DFT results

## AuAsTe (Pca2_1, No. 29), valence-band holes
r2SCAN+SOC results
remark: The undoped crystal's own electrons and holes change the coefficient by 10 μV/K or more up to 10¹⁸ per cm³ at 600 K and up to 10¹⁹ at 900 K, and the second set's often at heavier doping and lower temperature too. Those values, of which some even have their sign reversed, hang on the gap, and on giving electrons and holes the same relaxation time. r2SCAN usually makes a gap too narrow. HSE06 gives these bands a gap of 0.72 eV
S at carrier concentration 1e+18 cm⁻³ and T = 600 K: 351 μV K⁻¹
S at carrier concentration 1e+19 cm⁻³ and T = 600 K: 437 μV K⁻¹
S at carrier concentration 1e+20 cm⁻³ and T = 600 K: 251 μV K⁻¹
S at carrier concentration 1e+21 cm⁻³ and T = 600 K: 95 μV K⁻¹

## KNO3 phase IV (Pnma), holes
r2SCAN+SOC results
remark: The holes are so heavy that they may hop rather than move in bands, which the calculation assumes
S at carrier concentration 1e+18 cm⁻³ and T = 600 K: 853 μV K⁻¹
S at carrier concentration 1e+19 cm⁻³ and T = 600 K: 655 μV K⁻¹
S at carrier concentration 1e+20 cm⁻³ and T = 600 K: 456 μV K⁻¹
S at carrier concentration 1e+21 cm⁻³ and T = 600 K: 257 μV K⁻¹

## GaAlAsP (R3m, No. 160), valence-band holes
HSE06+SOC results
S at carrier concentration 1e+18 cm⁻³ and T = 600 K: 596 μV K⁻¹
S at carrier concentration 1e+19 cm⁻³ and T = 600 K: 400 μV K⁻¹
S at carrier concentration 1e+20 cm⁻³ and T = 600 K: 221 μV K⁻¹
S at carrier concentration 1e+21 cm⁻³ and T = 600 K: 90 μV K⁻¹

## SnO (tin monoxide) (Pbcm, No. 57), n-type conduction
HSE06+SOC results
S at carrier concentration 1e+18 cm⁻³ and T = 600 K: -603 μV K⁻¹
S at carrier concentration 1e+19 cm⁻³ and T = 600 K: -406 μV K⁻¹
S at carrier concentration 1e+20 cm⁻³ and T = 600 K: -220 μV K⁻¹
S at carrier concentration 1e+21 cm⁻³ and T = 600 K: -77 μV K⁻¹

## orthorhombic LaInO3 (Pnma), electrons
r2SCAN+SOC results
S at carrier concentration 1e+18 cm⁻³ and T = 600 K: -488 μV K⁻¹
S at carrier concentration 1e+19 cm⁻³ and T = 600 K: -293 μV K⁻¹
S at carrier concentration 1e+20 cm⁻³ and T = 600 K: -120 μV K⁻¹

## UTiNb2O10 (Fddd, No. 70), n-type conduction
HSE06+SOC results
remark: The electrons are so heavy that they may hop rather than move in bands, which the calculation assumes
S at carrier concentration 1e+18 cm⁻³ and T = 600 K: -824 μV K⁻¹
S at carrier concentration 1e+19 cm⁻³ and T = 600 K: -626 μV K⁻¹
S at carrier concentration 1e+20 cm⁻³ and T = 600 K: -427 μV K⁻¹
S at carrier concentration 1e+21 cm⁻³ and T = 600 K: -226 μV K⁻¹

## NaCuO2 (sodium cuprate(III)) (C2/m, No. 12), n-type conduction
r2SCAN+SOC results
remark: The undoped crystal's own electrons and holes change the coefficient by 10 μV/K or more up to 10¹⁸ per cm³ at 600 K and up to 10¹⁹ at 900 K, and the second set's often at heavier doping and lower temperature too. Those values hang on the gap, and on giving electrons and holes the same relaxation time. r2SCAN usually makes a gap too narrow. HSE06 gives these bands a gap of 2.52 eV
S at carrier concentration 1e+18 cm⁻³ and T = 600 K: -681 μV K⁻¹
S at carrier concentration 1e+19 cm⁻³ and T = 600 K: -496 μV K⁻¹
S at carrier concentration 1e+20 cm⁻³ and T = 600 K: -302 μV K⁻¹
S at carrier concentration 1e+21 cm⁻³ and T = 600 K: -137 μV K⁻¹

## Cu3AsO4 (P-43m, No. 215), valence-band holes
r2SCAN+SOC results
remark: The undoped crystal's own electrons and holes change the coefficient by 10 μV/K or more up to 10²¹ per cm³ at 300 K, up to 10²¹ at 600 K and up to 10²¹ at 900 K, and the second set's often at heavier doping and lower temperature too. Those values, of which some even have their sign reversed, hang on the overlap, and on giving electrons and holes the same relaxation time. r2SCAN can close a real gap. HSE06 gives these bands a gap of 0.36 eV
S at carrier concentration 1e+18 cm⁻³ and T = 600 K: -7 μV K⁻¹
S at carrier concentration 1e+19 cm⁻³ and T = 600 K: -7 μV K⁻¹
S at carrier concentration 1e+20 cm⁻³ and T = 600 K: -6 μV K⁻¹
S at carrier concentration 1e+21 cm⁻³ and T = 600 K: 1 μV K⁻¹

## Sr3Co(CN)3 (P6_3/m, No. 176), n-type conduction
r2SCAN+SOC results
remark: The undoped crystal's own electrons and holes change the coefficient by 10 μV/K or more up to 10¹⁸ per cm³ at 900 K, and the second set's often at heavier doping and lower temperature too. Those values hang on the gap, and on giving electrons and holes the same relaxation time. r2SCAN usually makes a gap too narrow. HSE06 gives these bands a gap of 1.68 eV
S at carrier concentration 1e+18 cm⁻³ and T = 600 K: -576 μV K⁻¹
S at carrier concentration 1e+19 cm⁻³ and T = 600 K: -378 μV K⁻¹
S at carrier concentration 1e+20 cm⁻³ and T = 600 K: -190 μV K⁻¹
S at carrier concentration 1e+21 cm⁻³ and T = 600 K: -50 μV K⁻¹

## BaMg2(PO4)2 (R-3, No. 148), valence-band holes
r2SCAN+SOC results
S at carrier concentration 1e+18 cm⁻³ and T = 600 K: 808 μV K⁻¹
S at carrier concentration 1e+19 cm⁻³ and T = 600 K: 610 μV K⁻¹
S at carrier concentration 1e+20 cm⁻³ and T = 600 K: 412 μV K⁻¹
S at carrier concentration 1e+21 cm⁻³ and T = 600 K: 219 μV K⁻¹

## CdSeO4·H2O (P2_1/c, No. 14), valence-band holes
r2SCAN+SOC results
S at carrier concentration 1e+18 cm⁻³ and T = 600 K: 726 μV K⁻¹
S at carrier concentration 1e+19 cm⁻³ and T = 600 K: 528 μV K⁻¹
S at carrier concentration 1e+20 cm⁻³ and T = 600 K: 331 μV K⁻¹
S at carrier concentration 1e+21 cm⁻³ and T = 600 K: 144 μV K⁻¹

## CaZrV2O8 (I-4m2, No. 119), valence-band holes
r2SCAN+SOC results
S at carrier concentration 1e+18 cm⁻³ and T = 600 K: 813 μV K⁻¹
S at carrier concentration 1e+19 cm⁻³ and T = 600 K: 615 μV K⁻¹
S at carrier concentration 1e+20 cm⁻³ and T = 600 K: 417 μV K⁻¹
S at carrier concentration 1e+21 cm⁻³ and T = 600 K: 226 μV K⁻¹

## SbSe2 (C2/m, No. 12), valence-band holes
r2SCAN+SOC results
remark: The undoped crystal's own electrons and holes change the coefficient by 10 μV/K or more up to 10¹⁹ per cm³ at 900 K, and the second set's often at heavier doping and lower temperature too. Those values hang on the gap, and on giving electrons and holes the same relaxation time. r2SCAN usually makes a gap too narrow. HSE06 gives these bands a gap of 1.14 eV
S at carrier concentration 1e+18 cm⁻³ and T = 600 K: 702 μV K⁻¹
S at carrier concentration 1e+19 cm⁻³ and T = 600 K: 506 μV K⁻¹
S at carrier concentration 1e+20 cm⁻³ and T = 600 K: 309 μV K⁻¹
S at carrier concentration 1e+21 cm⁻³ and T = 600 K: 120 μV K⁻¹

## SmF3 (Pnma), holes
hybrid DFT (HSE06) results
remark: The holes are so heavy that they may hop rather than move in bands, which the calculation assumes
S at carrier concentration 1e+18 cm⁻³ and T = 600 K: 900 μV K⁻¹
S at carrier concentration 1e+19 cm⁻³ and T = 600 K: 702 μV K⁻¹
S at carrier concentration 1e+20 cm⁻³ and T = 600 K: 503 μV K⁻¹
S at carrier concentration 1e+21 cm⁻³ and T = 600 K: 306 μV K⁻¹

## CuRhSnS4 (Imma, No. 74), valence-band holes
r2SCAN+SOC results
remark: The undoped crystal's own electrons and holes change the coefficient by 10 μV/K or more up to 10¹⁸ per cm³ at 600 K and up to 10¹⁹ at 900 K, and the second set's often at heavier doping and lower temperature too. Those values, of which some even have their sign reversed, hang on the gap, and on giving electrons and holes the same relaxation time. r2SCAN usually makes a gap too narrow. HSE06 gives these bands a gap of 1.55 eV
S at carrier concentration 1e+18 cm⁻³ and T = 600 K: 687 μV K⁻¹
S at carrier concentration 1e+19 cm⁻³ and T = 600 K: 501 μV K⁻¹
S at carrier concentration 1e+20 cm⁻³ and T = 600 K: 309 μV K⁻¹
S at carrier concentration 1e+21 cm⁻³ and T = 600 K: 152 μV K⁻¹

## GeSb2Te4 (GST124) (R3m, No. 160), n-type conduction
r2SCAN+SOC results
remark: The undoped crystal's own electrons and holes change the coefficient by 10 μV/K or more up to 10¹⁹ per cm³ at 300 K, up to 10²⁰ at 600 K and up to 10²⁰ at 900 K, and the second set's often at heavier doping and lower temperature too. Those values, of which some even have their sign reversed, hang on the overlap, and on giving electrons and holes the same relaxation time. r2SCAN can close a real gap. HSE06 gives these bands no gap
S at carrier concentration 1e+18 cm⁻³ and T = 600 K: 24 μV K⁻¹
S at carrier concentration 1e+19 cm⁻³ and T = 600 K: 13 μV K⁻¹
S at carrier concentration 1e+20 cm⁻³ and T = 600 K: -60 μV K⁻¹
S at carrier concentration 1e+21 cm⁻³ and T = 600 K: -104 μV K⁻¹